DFT results

We ran r²SCAN+rVV10 on one Li atom on free-standing monolayer 1H-MoS2 with Re in place of one Mo (at the transition state for passing through) and found that its distance from the sheet's mid-plane is 0.00 Å, its Bader charge of Li is 0.80 e, its Hirshfeld moment of Li is 0.00 μB, its net spin moment is 0 μB, its shortest Li-Re distance is 2.17 Å and its shortest Li-Mo distance is 2.17 Å. We ran HSE06 at r²SCAN's lattice on Mn on Ga's site next to interstitial H in wurtzite GaN (P63mc) (charge 0, C3v symmetry, local vibrational mode: the 3rd highest of 3, mostly of atoms other than the defect's H, in a phonon gap) (remark: its lab check passed, but had no case like this) and found that its harmonic wavenumber is 497 cm-1. When gaseous V(NEtMe)3 (name: tris(ethylmethylamido)vanadium) is calculated with ωB97M-V//ωB97X-D3(BJ) (remark: not checked against measurements; spin-contaminated), the vertical ionization energy is 6.54 eV. When Ga2Ca (P6_3/mmc) (structure optimized with r2SCAN) is calculated with r²SCAN + Boltzmann transport with a constant mean free path (remark: this method missed its lab check; the mean Hall coefficient's sign depends on the scattering that is assumed; the bands' parts of the mean Hall coefficient nearly cancel, so unequal scattering could change even its sign), the ordinary weak-field Hall coefficient at 295 K (negative if electron-like) (field along a) is -0.296 ×10⁻¹⁰ m³/C, the ordinary weak-field Hall coefficient at 295 K (negative if electron-like) (field along c) is -18.2 ×10⁻¹⁰ m³/C and the ordinary weak-field Hall coefficient at 295 K (negative if electron-like) (averaged over directions) is -6.26 ×10⁻¹⁰ m³/C. We ran r2SCAN meta-GGA on V_O + 2 F near the a-Al2O3/a-SiO2 interface (in the amorphous Al2O3, 0.6 Å away from interface 1) (remark: one site in one model; not checked against measurements) and found that its passivation reaction energy (negative if exothermic) exchanging atoms with F2 molecules (Fermi level at mid-gap of amorphous Al2O3) is -9.21 eV and its passivation reaction energy (negative if exothermic) from 2 HF, releasing H2 (Fermi level at mid-gap of amorphous Al2O3) is -3.57 eV. We ran r²SCAN+rVV10 on a free-standing rock-salt (Fm-3m) MgO(110) slab with 7 cation layers (without adsorbed species) (remark: the same calculation in HSE06 missed its lab check; the k-mesh can miss a band edge) and found that its ionisation energy (from the bulk band edge, mean of both faces) is 5.90 eV. When a cobalt substitutional on carbon in 4H-SiC (4H crystal, defect of charge -1, Co shifted off the k-type C site as in a vacancy-interstitial complex, carrier-phonon scattering omitted, orientation-averaged) is calculated with PBEsol (partly with r²SCAN force constants) + T-matrix and Boltzmann transport (remark: the same calculation in r2SCAN missed its lab check on dopants that give free carriers; the defect's scattering is probably a little low; from a small supercell, whose images affect the defect strongly), the lattice thermal conductivity at 300 K (1e17 defects/cm³) is 421 W/(m K), the lattice thermal conductivity at 300 K (1e18 defects/cm³) is 393 W/(m K), the lattice thermal conductivity at 300 K (1e19 defects/cm³) is 281 W/(m K) and the lattice thermal conductivity at 300 K (1e20 defects/cm³) is 131 W/(m K). We ran rev-vdW-DF2 on scission of surface-bound Hf(NH2)(HI)I2 into surface-bound Hf(NH2)I2 and HI on the Hf/N termination of HfN(100) (remark: this method missed its lab check; the program warned about an electronic state; freeing the products takes more than this barrier; a reactant or product has no intact minimum) and found that its activation barrier from the adsorbed reactant is 0.17 eV. We ran r²SCAN on PBEsol geometries on antisite disorder in Ti5Si3 (P63/mcm) (long-range order parameter 0.76, where 1 is ordered and 0 random) and found that its rough share of the projected density of states at the Fermi level (on Ti) is 97 % and its rough share of the projected density of states at the Fermi level (on Si) is 3 %. When an intermediate of the gas-phase ligand exchange RuCp2 + Al(CH3)3 → Ru(CH3)Cp + Al(CH3)2Cp (singlet, with both the old and the new bonds) is calculated with PW6B95-D3(BJ)//ωB97X-D3(BJ) (remark: not checked against measurements), the enthalpy at 298 K relative to the separated reactants is 123.3 kJ/mol. When amorphous Ti60Ni40 is calculated with r2SCAN meta-GGA (remark: not checked against measurements; a learned potential made the glass), the density is 6.07 g/cm³ and the rough bulk modulus is 150 GPa. We ran r²SCAN+rVV10//rev-vdW-DF2 on the reaction Ti(CH3CH(CH3)O)2* → Ti(CH3CH(CH3)O)(CH3C(CH3)O)* + H* on Si-terminated C49-TiSi2(021) (axes a < c < b) (remark: the same calculation in rev-vdW-DF2 missed its lab check; the surface itself rearranges; the barrier may be too low, as DFT didn't follow the whole path; the saddle is mainly another motion than the bond's breaking) and found that its activation barrier from the adsorbed reactant is 1.22 eV.